First-principles data

| formula | symmetry | method | remark | formation energy [eV per atom] | expt. |
|---|---|---|---|---|---|
| Ti₄Zr₄SiGe₃ | I4mm, No. 107 | MS1 | doubtful: it includes the strain energy of another functional's geometry | -0.8 | - |
| PbLi₂GeTeS₂Se | Cm, No. 8 | optPBE-vdW | - | -0.8 | - |
| Sn₂GeSi₇ | R3m, No. 160 | r2SCAN | doubtful: it includes the strain energy of another functional's geometry | 0.1 | - |
| CdAuAgMgCa | C222₁, No. 20 | r2SCAN | - | -0.4 | - |
| AuTiB | Cmcm, No. 63 | HSE06 | - | -0.7 | - |
| In₂Cu₂S₃O | Cm, No. 8 | PBEsol | - | -0.5 | - |
| HgTi₂I₃Br | Cm, No. 8 | PBEsol | - | -0.9 | - |
| MgO (magnesium monoxide) | P6₃/m, No. 176 | LDA | doubtful: it includes the strain energy of another functional's geometry | -2.8 | MgO (fcc, Fm-3m): formation enthalpy = -143.84 kcal/mol (298 K) |
| Sn₃SSe₅ | P3m1, No. 156 | r2SCAN+rVV10 | - | -0.5 | - |
| Ti3S2O4 | C2/m | rVV10 | - | -2.5 | - |
| Ti₄GeC₂S | P6̄m2, No. 187 | rMS-RPBEl | - | -1.1 | - |
| K5H4I | Immm | PBEsol+D3 | - | -0.6 | - |
| Cs2Ag2HfS4 | C222 | MACE-MPA-0 (machine-learned potential) | - | -1.1 | - |
| WTi2S2Se4 | Cm | MS0 | doubtful: it includes the strain energy of another functional's geometry | -0.9 | - |
| Ru2Ga2Ge | P-3m1 | HSE06 | - | -0.3 | - |
| Cr₃TiW₂ | Amm2, No. 38 | PBEsol | - | 0.0 | - |